Simulation summary

We ran HSE06 on intermetallic LaPb(001) surface in I4_1/amd, No. 141 (slab thickness = 5.5 Å) and found that its density of states within about 0.2 eV of the Fermi energy is 0.836 states/eV per atom.
We ran GAM on P substituting for C (next to 6 Ta) in Ta4VC5 in I4/mmm (1 in 25) (remark: doubtful: it includes the strain energy of another functional's geometry) and found that its substitution energy E_sub is 1.51 eV.
When BaCaSn in Pnma is calculated with PBEsol, the E_form is -0.72 eV/atom.
When substitutional Lu on the Sc site (site 1 of 3) in Sc5SiS5 in C2/m, No. 12 (substitution level 1/20) is calculated with optB88-vdW (remark: doubtful: it includes the strain energy of another functional's geometry), the substitution energy E_sub is 0.03 eV.
We ran LDA (VWN) on intermetallic YGaAl2 in P4/mmm, No. 123 and found that its density of states within about 0.4 eV of the Fermi energy is 0.347 states/eV per atom.
We ran WC on the neutral W vacancy in intermetallic HfWZn4 in F-43m, No. 216 (pure-element reservoirs, 24-atom supercell) (remark: doubtful: it includes the strain energy of another functional's geometry) and found that its formation energy is 1.88 eV.
When Cu6SbAsSe8 in Amm2 is calculated with HSE06, the calculated bandgap is 0.00 eV.
When intermetallic CrMn2Al(110) surface in P4/mmm, No. 123 (slab thickness = 8.0 Å) is calculated with PBEsol (remark: doubtful), the average distance from each atom to its closest neighbor is 2.381 Å, the film thickness measured between the outermost atomic centers is 6.580 Å and the closest atom–atom distance is 2.329 Å.
We ran HSE06 on substitutional Ag on the Pt site in intermetallic Nb2Mn3Pt in R-3m, No. 166 (substitution level 1/4) (remark: doubtful: the cell isn't fully relaxed) and found that its density of states within about 0.4 eV of the Fermi energy is 0.555 states/eV per atom.
When CsCl-type HfRu(110) surface (slab thickness = 9.1 Å) is calculated with SevenNet-l3i5 (machine-learned potential), the surface energy γ is 1.68 J/m^2.
We ran rVV10 on substitutional Ba on the La site in fergusonite lanthanum niobate in C2/c, No. 15 (substitution level 1/4) (remark: doubtful: it includes the strain energy of another functional's geometry) and found that its substitution energy E_sub is 4.26 eV.
When Bi substituting for Sn in HfTaSn2S8 in C2/m (1 in 4) is calculated with rVV10, the density of states within about 0.4 eV of the Fermi energy is 0.327 states/eV per atom.